Relaxed structures from a DFT study of a vacancy of Te next to a vacancy of Te in ZnTe (F-43m)

They can include metastable forms and reference structures, such as a clean host or a free molecule. Learned potentials proposed many of the starting structures, and made any amorphous part.

A periodic cell (Te126Zn128, charge +4), relaxed in DD-r2SCAN (12.7% exact exchange):
254
Lattice="-12.2229 12.2229 12.2229 12.2229 -12.2229 12.2229 12.2229 12.2229 -12.2229" pbc="T T T"
Zn 11.84 8.784 -8.785
Te 7.637 7.642 -7.64
Te 13.789 7.606 -7.606
Te 10.666 10.73 -7.61
Te 7.633 13.753 -7.635
Zn 12.206 6.066 -6.062
Zn 18.33 6.107 -6.093
Zn 9.126 9.158 -6.071
Zn 15.249 9.159 -6.013
Zn 12.228 12.206 -6.041
Te 7.644 4.595 -4.588
Te 13.757 4.569 -4.568
Te 10.695 7.642 -4.582
Te 16.81 7.632 -4.567
Te 7.627 10.701 -4.572
Te 4.583 13.746 -4.585
Zn 18.317 3.07 -3.062
Zn 3.06 12.213 -3.056
Zn 6.132 15.249 -3.077
Zn 12.226 3.047 -3.042
Zn 6.103 3.129 -3.047
Zn 9.165 6.12 -3.047
Zn 15.271 6.106 -3.037
Zn 6.102 9.169 -3.047
Zn 12.205 9.155 -3.023
Zn 9.166 12.216 -3.049
Te 13.757 1.53 -1.525
Te 19.847 1.542 -1.527
Te 1.542 1.586 -1.513
Te 4.589 4.635 -1.534
Te 10.711 4.602 -1.536
Te 16.804 4.586 -1.525
Te 13.752 7.641 -1.522
Te 7.645 7.65 -1.53
Te 4.582 10.696 -1.527
Te 10.69 10.699 -1.522
Te 7.64 13.746 -1.527
Te 4.581 16.78 -1.525
Zn 24.023 0.382 -0.368
Zn 12.254 0.014 0.017
Zn 18.302 0.014 -0.016
Zn 9.217 3.102 0.009
Zn 15.278 3.061 0
Zn 21.339 3.102 -0.009
Zn 3.055 3.202 0
Zn 12.232 6.121 0.009
Zn 6.129 6.155 0.017
Zn 3.055 9.178 0
Zn 9.167 9.174 0.006
Zn -0.001 12.213 0.005
Zn 6.112 12.213 -0.004
Zn 3.055 15.225 0
Zn 9.194 15.243 -0.011
Zn 6.179 18.207 -0.014
Zn 3.055 20.25 0
Zn 6.533 0.382 0.368
Te 7.722 -1.543 1.545
Te 13.756 -1.53 1.529
Te 19.817 -1.524 1.532
Te 10.709 1.542 1.527
Te 16.799 1.53 1.526
Te 4.568 1.586 1.513
Te 1.521 4.636 1.534
Te 7.652 4.601 1.521
Te 13.752 4.586 1.525
Te 10.695 7.643 1.525
Te 4.585 7.655 1.53
Te 1.529 10.696 1.527
Te 7.636 10.696 1.524
Te 13.749 10.693 1.522
Te -1.53 13.746 1.527
Te 4.587 13.738 1.531
Te 1.53 16.78 1.526
Te 7.677 16.76 1.547
Te -1.569 1.57 1.575
Zn 21.32 -0.017 3.05
Zn 18.33 3.047 3.042
Zn 0.008 3.13 3.048
Zn 15.285 6.106 3.037
Zn 0.008 9.169 3.047
Zn 12.22 9.172 3.038
Zn 9.156 12.226 3.039
Zn 12.24 -3.051 3.058
Zn 18.301 -3.068 3.073
Zn 9.244 0.037 3.111
Zn 15.281 -0.004 3.052
Zn 6.16 3.136 3.105
Zn 12.239 3.07 3.063
Zn 9.18 6.13 3.063
Zn 3.072 6.155 3.074
Zn 6.112 9.182 3.057
Zn 3.051 12.213 3.057
Zn -0.022 15.249 3.077
Zn 6.116 15.243 3.061
Zn 3.041 18.207 3.124
Zn 6.231 -2.933 3.176
Zn 3.424 0.382 3.478
Te 7.656 -4.592 4.601
Te 13.754 -4.58 4.583
Te 10.715 -1.536 4.6
Te 16.8 -1.524 4.588
Te 7.644 1.534 4.589
Te 13.748 1.517 4.572
Te 1.48 1.57 4.624
Te -1.533 4.595 4.589
Te 4.577 4.601 4.597
Te 10.693 4.586 4.581
Te 16.799 4.569 4.568
Te -4.585 7.642 4.582
Te 7.631 7.639 4.576
Te 13.746 7.632 4.567
Te 1.525 7.651 4.59
Te -1.516 10.701 4.572
Te 4.579 10.696 4.581
Te 10.678 10.687 4.563
Te 1.528 13.746 4.585
Te 7.645 13.74 4.59
Te -4.58 13.753 4.578
Te -1.532 16.804 4.588
Te 4.602 16.76 4.622
Te 4.6 -1.543 4.667
Zn 12.167 12.26 6.034
Zn 12.215 -6.093 6.098
Zn 18.325 -6.103 6.113
Zn 9.189 -3.048 6.134
Zn 15.273 -3.049 6.111
Zn 12.239 0.003 6.122
Zn 18.327 -0.007 6.113
Zn -3.05 3.049 6.106
Zn 15.29 3.02 6.084
Zn 9.18 3.07 6.125
Zn 0.008 6.12 6.11
Zn 6.118 6.13 6.125
Zn 12.226 6.107 6.093
Zn 18.351 6.066 6.062
Zn -3.016 9.158 6.071
Zn 3.061 9.174 6.112
Zn 9.144 9.174 6.089
Zn 0.006 12.216 6.111
Zn 6.094 12.226 6.101
Zn 3.043 15.243 6.139
Zn -3.062 15.272 6.117
Zn 6.166 0.037 6.189
Zn 3.064 3.102 6.162
Te 7.64 -7.636 7.642
Te 13.757 -7.622 7.626
Te 10.702 -4.584 7.647
Te 16.808 -4.572 7.634
Te 13.754 -1.527 7.642
Te -1.532 1.531 7.646
Te 10.688 1.518 7.633
Te 13.731 4.537 7.601
Te -4.58 4.581 7.636
Te 7.636 4.586 7.639
Te -1.527 7.642 7.64
Te 4.579 7.643 7.64
Te 10.677 7.631 7.622
Te 16.767 7.606 7.606
Te -4.555 10.73 7.611
Te 1.533 10.699 7.635
Te 7.618 10.687 7.623
Te 13.733 10.68 7.556
Te -7.593 13.793 7.599
Te -1.522 13.753 7.635
Te 1.523 -1.524 7.684
Te 7.655 -1.536 7.66
Te 4.582 1.542 7.654
Te 1.519 4.602 7.656
Te 4.586 13.74 7.651
Zn -5.729 8.784 8.785
Zn 12.102 9.29 9.047
Zn 12.173 -9.087 9.118
Zn 15.262 -6.068 9.149
Zn 15.292 5.984 9.099
Zn 9.089 12.259 9.112
Zn 9.153 -6.093 9.16
Zn 6.113 -3.051 9.185
Zn 12.221 -3.041 9.166
Zn 3.071 0.014 9.199
Zn 9.177 0.003 9.184
Zn 0.013 3.047 9.171
Zn 12.218 3.021 9.163
Zn 6.118 3.07 9.184
Zn -3.007 6.066 9.151
Zn 3.064 6.121 9.177
Zn 9.148 6.107 9.171
Zn 0.032 9.155 9.15
Zn 6.093 9.172 9.166
Zn -2.986 12.206 9.173
Zn 3.052 12.219 9.172
Te 13.582 7.54 10.527
Te -4.544 13.793 10.648
Te 10.681 -7.622 10.702
Te 7.638 -4.58 10.699
Te 13.748 -4.567 10.693
Te 4.584 -1.53 10.701
Te 10.697 -1.526 10.699
Te 1.53 1.53 10.702
Te 7.627 1.517 10.693
Te 13.747 1.515 10.692
Te 10.656 4.537 10.676
Te -1.513 4.569 10.702
Te 4.58 4.586 10.697
Te -4.551 7.606 10.734
Te 1.533 7.641 10.697
Te 7.622 7.632 10.691
Te -1.484 10.699 10.691
Te 4.577 10.693 10.694
Te 10.611 10.68 10.678
Zn 6.102 -6.102 12.214
Zn 12.204 -6.068 12.206
Zn 3.055 -3.054 12.223
Zn 9.166 -3.049 12.218
Zn 0.004 -0.004 12.22
Zn 6.107 -0.004 12.226
Zn 9.139 3.02 12.235
Zn 3.055 3.061 12.223
Zn 12.154 5.984 12.237
Zn 0.018 6.106 12.216
Zn 6.093 6.106 12.23
Zn -2.958 9.159 12.194
Zn 3.055 9.169 12.223
Zn 9.068 9.159 12.253
Te 4.581 -4.582 13.746
Te 7.643 -1.524 13.745
Te 4.581 1.53 13.744
Te 1.53 4.586 13.749
Te 7.623 4.569 13.744
Te 4.578 7.641 13.749
Te 10.661 7.606 13.712
Te 7.622 -7.62 13.759
Te 10.689 -4.572 13.753
Te -1.517 1.517 13.753
Te -1.512 7.632 13.755
Te -7.471 7.54 13.919
Zn 6.128 -3.068 15.246
Zn 3.039 0.014 15.247
Zn 9.168 -6.103 15.27
Zn 9.168 -0.007 15.272
Zn 6.097 3.047 15.275
Zn -0.007 3.07 15.262
Zn -3.038 6.107 15.275
Zn 3.046 6.121 15.269
Zn 9.117 6.066 15.295
Te 4.587 -1.524 16.762
Te 1.528 1.542 16.792
Te -1.526 4.586 16.808
Te 4.591 4.602 16.79
Zn 3.085 -3.064 18.236
Zn 6.105 -0.017 18.265
Zn -3.07 3.07 18.321
Zn 3.046 3.102 18.284
Te -1.533 1.534 19.857
Zn 2.687 0.382 20.968

A periodic cell (Te126Zn128, charge +2), relaxed in DD-r2SCAN (12.7% exact exchange):
254
Lattice="-12.2229 12.2229 12.2229 12.2229 -12.2229 12.2229 12.2229 12.2229 -12.2229" pbc="T T T"
Te 10.692 13.745 -10.689
Zn 9.169 12.216 -9.165
Zn 12.229 9.167 -9.144
Te 13.767 7.643 -7.619
Te 10.691 10.69 -7.633
Te 7.644 13.744 -7.635
Zn 12.23 6.105 -6.104
Zn 9.168 9.148 -6.117
Zn 6.138 12.202 -6.119
Zn 12.21 12.217 -6.105
Zn 18.303 6.113 -6.045
Zn 15.28 9.136 -6.045
Te 13.799 4.632 -4.569
Te 4.602 7.618 -4.572
Te 10.694 7.631 -4.584
Te 7.645 10.679 -4.583
Te 13.735 10.687 -4.577
Te 4.62 13.744 -4.578
Te 10.692 13.748 -4.58
Zn 12.252 3.086 -3.067
Zn 3.051 6.107 -3.052
Zn 9.163 6.111 -3.06
Zn 15.357 6.191 -3.057
Zn 3.115 12.24 -3.053
Zn 9.168 12.216 -3.057
Zn 6.118 9.165 -3.05
Zn 12.211 9.155 -3.047
Zn 6.137 15.291 -3.04
Zn 3.095 18.374 -3.046
Te 1.526 1.523 -1.525
Te 13.755 1.534 -1.533
Te 19.861 1.526 -1.526
Te 4.581 4.581 -1.525
Te 10.7 4.588 -1.533
Te 16.809 4.591 -1.527
Te 1.521 7.631 -1.52
Te 7.64 7.635 -1.523
Te 13.758 7.643 -1.527
Te 4.586 10.689 -1.515
Te 10.693 10.694 -1.526
Te 1.534 13.698 -1.494
Te 7.642 13.743 -1.525
Te 4.577 16.801 -1.525
Zn 24.435 0.005 -0.001
Zn 21.384 3.048 0.011
Zn 3.041 3.063 -0.007
Zn 9.153 3.073 -0.032
Zn 15.28 3.06 -0.011
Zn -0.009 6.107 0.016
Zn 6.096 6.122 -0.006
Zn 12.227 6.114 -0.011
Zn 18.328 6.102 0.019
Zn 3.039 9.168 0.008
Zn 9.16 9.175 -0.005
Zn 15.269 9.162 0.019
Zn 6.116 12.225 0.01
Zn 12.215 12.218 0.011
Zn 3.076 15.274 0.036
Zn 9.172 15.269 -0.001
Zn -0.005 18.355 0.036
Te 13.756 -1.526 1.525
Te 19.859 -1.53 1.533
Te 4.573 1.521 1.521
Te 10.695 1.528 1.495
Te 16.819 1.538 1.517
Te 1.526 4.578 1.534
Te 7.641 4.589 1.526
Te 13.752 4.585 1.531
Te 19.864 4.578 1.539
Te -1.524 7.639 1.538
Te 4.574 7.641 1.53
Te 16.799 7.632 1.541
Te 10.705 7.652 1.517
Te 1.489 10.702 1.498
Te 7.636 10.692 1.533
Te 13.745 10.697 1.539
Te 4.589 13.748 1.546
Te 10.689 13.748 1.534
Te 1.526 16.805 1.533
Te 7.629 16.794 1.521
Te -1.532 19.868 1.546
Te 4.581 19.86 1.53
Te 1.515 22.908 1.521
Zn 3.016 0.005 3.031
Zn 9.167 0 2.955
Zn 15.326 -0.01 3.021
Zn 12.211 3.045 3.001
Zn 6.069 3.087 3.011
Zn 9.156 6.159 3.021
Zn 3.025 12.221 3.043
Zn -0.012 3.057 3.056
Zn 18.348 3.05 3.062
Zn -3.058 6.113 3.059
Zn 3.042 6.117 3.053
Zn 15.28 6.113 3.065
Zn -0.004 9.169 3.059
Zn 6.096 9.175 3.052
Zn 12.217 9.181 3.062
Zn 9.16 12.225 3.058
Zn -0.007 15.272 3.058
Zn 6.111 15.285 3.079
Zn 3.055 18.334 3.072
Te 13.748 -4.591 4.594
Te 4.554 -1.565 4.56
Te 10.669 -1.518 4.57
Te 16.808 -1.537 4.586
Te 1.518 1.523 4.586
Te 7.649 1.502 4.57
Te 13.782 1.562 4.561
Te -1.532 4.583 4.586
Te 4.576 4.581 4.594
Te 10.728 4.616 4.561
Te 16.813 4.584 4.587
Te -4.583 7.645 4.581
Te 1.525 7.641 4.585
Te 7.63 7.642 4.586
Te 13.751 7.646 4.587
Te -1.53 10.697 4.585
Te 4.565 10.699 4.572
Te 10.688 10.701 4.587
Te -4.582 13.749 4.585
Te 7.634 13.747 4.59
Te 1.525 13.756 4.584
Te -1.523 16.804 4.584
Te 4.587 16.823 4.604
Zn 9.476 -3.435 5.843
Zn 12.641 -0.377 5.782
Zn 5.732 0.31 5.843
Zn 8.79 3.474 5.782
Zn 15.323 -3.101 6.113
Zn 15.348 3.046 6.133
Zn -3.053 3.054 6.114
Zn 3.003 3.083 6.112
Zn -6.097 6.119 6.112
Zn -0.014 6.12 6.106
Zn 6.065 6.156 6.113
Zn 12.213 6.182 6.133
Zn -3.056 9.17 6.11
Zn 3.04 9.179 6.106
Zn 9.146 9.194 6.104
Zn -6.11 12.223 6.11
Zn -0.006 12.228 6.109
Zn 6.092 12.224 6.106
Zn -3.051 15.273 6.109
Zn 3.048 15.286 6.119
Zn 9.161 15.266 6.118
Zn -6.1 18.319 6.106
Te -4.58 4.585 7.639
Te 1.506 4.596 7.649
Te 13.779 4.612 7.606
Te -1.533 7.642 7.64
Te -7.624 7.655 7.634
Te 10.688 7.676 7.645
Te -4.574 10.705 7.639
Te 1.521 10.701 7.638
Te 7.623 10.701 7.64
Te -7.637 13.746 7.64
Te 10.692 13.748 7.643
Te -1.508 13.771 7.642
Te 4.575 13.75 7.639
Te -4.579 16.8 7.638
Te 7.631 16.791 7.646
Te 10.716 -4.658 7.701
Te 4.724 -4.443 7.702
Te 13.79 -1.586 7.707
Te 4.509 1.549 7.702
Te 7.581 4.623 7.707
Te 4.562 7.658 7.651
Zn 6.373 -2.794 9.125
Zn 12.216 -9.176 9.174
Zn 9.102 -6.156 9.234
Zn 12.168 -3.065 9.247
Zn 3.01 -0.064 9.234
Zn -0.01 3.049 9.174
Zn 6.101 3.001 9.247
Zn -3.05 6.11 9.165
Zn 3.051 6.107 9.171
Zn 9.184 6.172 9.17
Zn -6.097 9.182 9.165
Zn 0.005 9.161 9.157
Zn 6.108 9.174 9.173
Zn 12.235 9.193 9.183
Zn -3.042 12.237 9.153
Zn 3.055 12.219 9.162
Zn 9.16 12.225 9.166
Zn -6.118 15.284 9.157
Zn 6.099 15.267 9.176
Zn 8.103 -1.064 9.257
Zn 12.59 3.423 9.543
Te 10.568 -1.49 10.575
Te 7.677 1.401 10.575
Te 10.697 -7.652 10.71
Te 7.62 -4.594 10.722
Te 4.573 -1.547 10.722
Te 1.515 1.53 10.709
Te -1.533 4.582 10.698
Te 4.575 4.577 10.703
Te 10.641 4.59 10.729
Te -4.587 7.635 10.691
Te 1.525 7.637 10.697
Te 7.633 7.642 10.708
Te 13.744 7.634 10.698
Te -7.644 10.692 10.691
Te -1.525 10.694 10.683
Te 4.579 10.696 10.699
Te 10.687 10.698 10.698
Te -4.585 13.754 10.684
Zn 9.194 -3.075 12.21
Zn 12.103 -0.053 12.2
Zn 6.092 0.028 12.21
Zn 9.114 2.936 12.2
Zn 3.051 3.047 12.239
Zn -6.11 6.111 12.222
Zn 0.007 6.097 12.215
Zn 6.112 6.095 12.231
Zn -9.168 9.169 12.222
Zn -3.041 9.154 12.192
Zn 3.066 9.152 12.216
Zn 9.169 9.172 12.232
Zn -6.125 12.238 12.193
Zn 0.017 12.209 12.191
Zn 6.119 12.217 12.218
Te 7.634 -1.533 13.725
Te 7.645 4.545 13.721
Te -1.535 7.629 13.744
Te -4.585 10.694 13.716
Te 4.583 1.532 13.761
Te 10.677 1.511 13.757
Te 1.522 4.582 13.757
Te 4.584 7.63 13.752
Zn 0.031 9.125 15.233
Zn -6.1 9.179 15.232
Zn 6.117 -3.05 15.268
Zn 3.057 -0.001 15.282
Zn 9.14 -0.026 15.28
Zn 0.001 3.044 15.279
Zn 6.113 3.052 15.282
Zn -3.051 6.072 15.254
Zn 3.061 6.098 15.276
Zn 9.165 6.082 15.265
Zn 6.119 9.152 15.275
Te 4.589 -1.527 16.804
Te 1.527 1.525 16.809
Te -1.533 4.574 16.809
Te 4.585 4.581 16.808
Te -4.621 7.61 16.782
Te 7.642 7.621 16.795
Zn 3.062 -3.041 18.335
Zn -0.002 0.004 18.337
Zn 3.064 3.042 18.329
Zn 0.027 6.059 18.335
Te 1.529 -1.524 19.862
Te 1.54 4.562 19.872
Zn 3.054 0.006 21.388

A periodic cell (Te126Zn128), relaxed in DD-r2SCAN (12.7% exact exchange):
254
Lattice="-12.2229 12.2229 12.2229 12.2229 -12.2229 12.2229 12.2229 12.2229 -12.2229" pbc="T T T"
Zn 12.236 9.162 -9.147
Te 13.743 7.615 -7.606
Te 7.64 7.654 -7.638
Te 10.691 10.704 -7.646
Zn 6.105 6.14 -6.101
Zn 9.171 9.182 -6.106
Zn 9.131 15.272 -6.146
Zn 12.259 6.088 -5.995
Te 4.579 7.659 -4.579
Te 10.709 7.665 -4.569
Te 7.631 10.704 -4.586
Te 4.58 13.751 -4.581
Te 10.672 13.751 -4.606
Te 7.633 16.797 -4.585
Te 13.72 4.493 -4.462
Te 7.641 4.617 -4.538
Zn 15.299 6.112 -3.091
Zn 3.067 18.343 -3.054
Zn 18.339 3.099 -3.019
Zn 3.069 6.107 -3.047
Zn 9.282 6.087 -3.019
Zn 6.131 9.162 -3.041
Zn 12.246 9.181 -3.032
Zn 3.061 12.221 -3.047
Zn 9.154 12.233 -3.048
Zn 6.106 15.278 -3.046
Zn 13.238 3.179 -2.039
Te 10.816 4.493 -1.557
Te 1.535 1.527 -1.522
Te 4.616 4.571 -1.54
Te 16.807 4.611 -1.519
Te 1.538 7.64 -1.517
Te 7.672 7.614 -1.535
Te 13.753 7.628 -1.525
Te 4.585 10.689 -1.515
Te 10.688 10.706 -1.525
Te 7.61 13.742 -1.503
Te 1.532 13.75 -1.519
Te 4.577 16.803 -1.515
Te 1.538 19.863 -1.517
Zn 14.966 3.012 -0.311
Zn 9.159 3.048 -0.109
Zn 0.008 -0.002 0.006
Zn 18.31 0.06 0.015
Zn 3.079 3.056 -0.005
Zn 0.001 6.119 0.012
Zn 6.124 6.108 0.001
Zn 12.187 6.111 0.021
Zn 3.048 9.181 0.026
Zn 9.151 9.181 0.003
Zn 15.271 9.162 -0.006
Zn 0.003 12.222 0.011
Zn 6.06 12.236 0.048
Zn 3.05 15.28 0.025
Zn 9.15 15.272 0.007
Zn 0.007 18.33 0.014
Te 16.642 1.593 1.365
Te 19.838 -1.505 1.515
Te -1.526 1.528 1.526
Te 4.657 1.513 1.453
Te 10.687 1.571 1.536
Te 1.539 4.58 1.523
Te 7.666 4.562 1.492
Te 13.758 4.611 1.53
Te 19.849 4.573 1.513
Te -1.529 7.644 1.545
Te 4.587 7.639 1.529
Te 10.68 7.663 1.533
Te 7.619 10.703 1.54
Te -1.523 13.752 1.539
Te 10.69 13.752 1.534
Te 7.623 16.799 1.538
Te -1.525 19.882 1.524
Te 1.515 10.707 1.562
Te 4.508 13.736 1.602
Te 1.514 16.794 1.561
Zn 3.103 0.014 3.006
Zn 15.292 0.06 3.032
Zn 18.237 3.048 2.959
Zn 6.122 3.055 3.023
Zn 9.16 6.111 3.038
Zn 18.331 -3.04 3.054
Zn 9.161 0.006 3.06
Zn 21.378 0.011 3.051
Zn 0.008 3.055 3.052
Zn 12.258 3.099 3.062
Zn 3.055 6.114 3.058
Zn 15.274 6.124 3.058
Zn -0.023 9.194 3.094
Zn 6.085 9.183 3.071
Zn 12.221 9.175 3.06
Zn -3.011 12.178 3.053
Zn 9.161 12.223 3.06
Zn 0.04 15.212 3.106
Zn 6.077 15.278 3.067
Zn 3.056 18.331 3.069
Zn -3.047 18.363 3.05
Zn 2.91 12.273 3.199
Te 19.804 1.542 4.527
Te 13.756 -4.594 4.592
Te 4.595 -1.52 4.564
Te 10.694 -1.531 4.58
Te 16.793 -1.505 4.561
Te 1.551 1.519 4.556
Te 7.639 1.535 4.58
Te 13.743 1.53 4.585
Te -1.53 4.574 4.578
Te 4.592 4.576 4.568
Te 10.689 4.593 4.581
Te 16.79 4.573 4.571
Te 1.515 7.635 4.587
Te 7.628 7.641 4.577
Te 13.748 7.65 4.59
Te -1.53 10.718 4.647
Te 4.547 10.714 4.606
Te 10.691 10.701 4.591
Te 7.635 13.758 4.584
Te -1.484 16.84 4.586
Te 4.547 16.786 4.611
Te 1.304 13.674 4.812
Zn -3.364 15.58 5.805
Zn 12.22 -6.119 6.122
Zn 9.161 -3.062 6.109
Zn 3.058 -3.042 6.097
Zn 15.275 -3.036 6.104
Zn 0.006 0.01 6.1
Zn 6.115 0 6.107
Zn 12.219 -0.002 6.114
Zn 18.329 0.011 6.101
Zn 3.061 3.049 6.095
Zn 9.167 3.062 6.11
Zn 15.274 3.057 6.114
Zn -0.017 6.111 6.12
Zn 6.101 6.115 6.105
Zn 12.223 6.116 6.11
Zn 18.323 6.092 6.106
Zn -3.099 9.156 6.07
Zn 3.002 9.188 6.118
Zn 9.164 9.161 6.106
Zn 6.115 12.229 6.106
Zn 2.947 15.272 6.105
Zn 6.093 18.335 6.105
Zn -6.115 12.178 6.157
Zn -0.684 12.379 6.698
Te 7.636 -7.63 7.634
Te 13.756 -7.64 7.648
Te 4.588 -4.56 7.626
Te 10.697 -4.581 7.64
Te 1.53 -1.517 7.633
Te 7.646 -1.522 7.637
Te 13.75 -1.524 7.643
Te 4.589 1.529 7.635
Te 10.697 1.534 7.639
Te 1.525 4.568 7.627
Te 7.635 4.59 7.638
Te 13.754 4.591 7.642
Te -7.623 7.645 7.639
Te 4.56 7.647 7.633
Te 10.695 7.642 7.642
Te -1.531 7.651 7.637
Te -4.521 10.719 7.638
Te 1.417 10.728 7.627
Te 7.634 10.692 7.64
Te -7.629 13.752 7.645
Te 4.591 13.794 7.632
Zn -2.462 12.376 8.477
Zn 3.346 11.894 8.842
Zn -6.074 9.195 9.145
Zn 12.225 -9.168 9.179
Zn 9.165 -6.107 9.169
Zn 12.229 -3.061 9.174
Zn 6.115 -3.048 9.166
Zn 3.06 0.003 9.164
Zn 9.178 -0.002 9.169
Zn -0.015 3.047 9.153
Zn 6.123 3.046 9.165
Zn 12.233 3.055 9.17
Zn -3.048 6.111 9.152
Zn 3.07 6.077 9.151
Zn 9.177 6.104 9.165
Zn 0.041 9.124 9.21
Zn 6.129 9.133 9.157
Zn 12.228 9.162 9.174
Zn -9.157 12.222 9.171
Zn 9.168 12.222 9.164
Zn -6.061 15.211 9.21
Te -4.356 13.673 10.471
Te -1.541 10.73 10.584
Te 10.697 -7.632 10.699
Te 7.645 -4.573 10.693
Te 4.582 -1.525 10.695
Te 10.703 -1.528 10.699
Te 1.518 1.526 10.687
Te 7.649 1.526 10.699
Te -1.541 4.568 10.693
Te 4.594 4.57 10.698
Te 10.703 4.583 10.701
Te -4.581 7.635 10.684
Te 1.535 7.574 10.703
Te 7.647 7.629 10.701
Te -7.606 10.707 10.683
Te 4.599 10.662 10.725
Te 10.697 10.699 10.695
Te 7.64 13.753 10.688
Zn -5.969 12.274 12.077
Zn 9.169 -9.166 12.219
Zn 6.113 -6.099 12.219
Zn 9.174 -3.057 12.227
Zn -0.005 0.003 12.228
Zn 6.117 -0.006 12.222
Zn 3.047 3.049 12.215
Zn 9.178 3.052 12.228
Zn -6.111 6.114 12.224
Zn -0.017 6.077 12.238
Zn 6.116 6.101 12.227
Zn 3.038 9.104 12.206
Zn -9.142 9.181 12.216
Zn -3.05 9.189 12.17
Zn 9.158 9.187 12.22
Zn -0.326 11.894 12.514
Te 4.577 1.522 13.745
Te -1.536 7.647 13.728
Te -4.562 10.714 13.715
Te 4.582 -4.576 13.75
Te 1.527 -1.525 13.751
Te 7.641 -1.53 13.754
Te 1.529 4.57 13.762
Te 7.651 4.583 13.763
Te -7.639 7.639 13.755
Te 4.589 7.632 13.757
Te -10.683 10.69 13.753
Te 1.557 10.662 13.767
Zn 9.16 -6.131 15.268
Zn 6.111 -3.063 15.279
Zn 3.054 -0.006 15.285
Zn -0.003 3.046 15.291
Zn 6.095 3.053 15.263
Zn -3.064 6.116 15.269
Zn 3.059 6.1 15.284
Zn -0.011 9.133 15.297
Zn -6.097 9.183 15.253
Te 7.622 -4.619 16.79
Te 4.586 -1.53 16.809
Te 1.531 1.526 16.817
Te 7.618 1.482 16.786
Te -1.53 4.59 16.803
Te 4.595 4.583 16.819
Te -4.591 7.641 16.796
Zn 3.059 -3.057 18.342
Zn 0 -0.002 18.346
Zn -3.058 3.062 18.336
Zn 3.06 3.052 18.346
Te 1.531 -1.528 19.872
Te -1.529 1.534 19.865
